Calculated properties

* orthorhombic ZrSr₂O₄ (space group Pbam, orthorhombic): MACE-MPA-0 (machine-learned potential) heat of formation -3.22 eV atom⁻¹